Simulation summary

compound & space group & method & density of states within about 0.2 eV of the Fermi level [states/eV per atom] \\
\hline
Ti6N & P-31m & MS2 & 0.731 \\